First-principles data

Formula	Theory	Remark	log10(k_des/s⁻¹) at 200 °C	log10(k_des/s⁻¹) at 300 °C	log10(k_des/s⁻¹) at 400 °C
Ru(0001) with adsorbed NO	detailed balance with unit sticking on RPBE//rev-vdW-DF2	the same calculation in rev-vdW-DF2 missed its lab check on binding energies	-6.0	-2.1	0.7
Mo(111) with adsorbed BH₃	detailed balance with unit sticking on rev-vdW-DF2	this method missed its lab check on binding energies	-13.5	-8.2	-4.6
MoO₂Cl₂ bound to the silicon-terminated (101̄1) face of hexagonal-phase MoSi₂	detailed balance with unit sticking on rev-vdW-DF2	this method missed its lab check on binding energies	-16.2	-10.2	-6.1
Ir(211) with adsorbed CH₃C(CH₂)OH	detailed balance with unit sticking on rev-vdW-DF2	this method missed its lab check on binding energies	-3.9	-0.1	2.5